W in Im$\bar{3}$m by PBE => electronic DOS in a window of about ±0.2 eV centered on the Fermi energy 0.449 states/eV per atom, mean Fermi speed 7.851 10⁵ m/s
TiSnSe4 in P2/m, sheet, 1 layer by LDA (VWN) => electronic DOS in a window of about ±0.2 eV centered on the Fermi energy 0.217 states/eV per atom
Nb$_2$C (11$\bar{2}$0) in P$\bar{3}$m1, 4.7 Å thin film by PBE => electronic DOS in a window of about ±0.2 eV centered on the Fermi energy 0.869 states/eV per atom
CoNiSi$_2$ in Pmm2 by LDA => electronic DOS in a window of about ±0.2 eV centered on the Fermi energy 0.422 states/eV per atom, mean Fermi speed 3.551 10⁵ m/s, spin polarisation of the electronic states near the Fermi level -23.91 %, largest local magnetic moment (spin contribution) 0.278 μ_B
Ni$_2$TlS$_2$ (100) in I4/mmm, 7.4 Å thin film by LDA => electronic DOS in a window of about ±0.2 eV centered on the Fermi energy 1.003 states/eV per atom
MnZnS$_2$ (110) in P4/mmm, 9.8 Å thin film by LDA => electronic DOS in a window of about ±0.2 eV centered on the Fermi energy 0.446 states/eV per atom, spin polarisation of the electronic states near the Fermi level -31.11 %, largest local magnetic moment (spin contribution) 3.721 μ_B
BiPd (11$\bar{2}$0) in P6$_3$/mmc, 8.5 Å thin film by LDA (remark: doubtful) => electronic DOS in a window of about ±0.2 eV centered on the Fermi energy 0.573 states/eV per atom
TiNbO$_4$ in I$\bar{4}$m2 by revPBE => electronic DOS in a window of about ±0.2 eV centered on the Fermi energy 0.544 states/eV per atom, spin polarisation of the electronic states near the Fermi level 68.21 %, largest local magnetic moment (spin contribution) 0.439 μ_B
CrSb, (10$\bar{1}$0)-oriented film, ~10 Å thick by PBE => electronic DOS in a window of about ±0.2 eV centered on the Fermi energy 0.458 states/eV per atom, spin polarisation of the electronic states near the Fermi level 46.30 %, largest local magnetic moment (spin contribution) 3.126 μ_B
Pt$_2$NiCd (010) in C2/m, 5.5 Å thin film by r2SCAN => electronic DOS in a window of about ±0.2 eV centered on the Fermi energy 1.532 states/eV per atom
ordered Hf$_{0.5}$Zr$_{0.5}$SeTe in Pm, 2D form, N = 2 layers by PBE (remark: doubtful: the k-mesh, or the interpolation on it, may be too coarse) => electronic DOS in a window of about ±0.2 eV centered on the Fermi energy 0.201 states/eV per atom
PtCuAl$_4$ in R$\bar{3}$m by PBEsol => electronic DOS in a window of about ±0.2 eV centered on the Fermi energy 0.345 states/eV per atom
MgCuAl2 in Cmcm, (001) surface, 7.0 Å film by r2SCAN => electronic DOS in a window of about ±0.2 eV centered on the Fermi energy 0.385 states/eV per atom
ZnSiAsBi in R3m, (11-20) surface, 6.2 Å film by PBEsol => electronic DOS in a window of about ±0.2 eV centered on the Fermi energy 0.477 states/eV per atom
TiPtSi$_2$ (100) in Pmn2$_1$, 4.0 Å thin film by optB88-vdW => electronic DOS in a window of about ±0.2 eV centered on the Fermi energy 0.637 states/eV per atom
orthorhombic PdGe (001), 12.4 Å thin film by PBEsol => electronic DOS in a window of about ±0.2 eV centered on the Fermi energy 0.434 states/eV per atom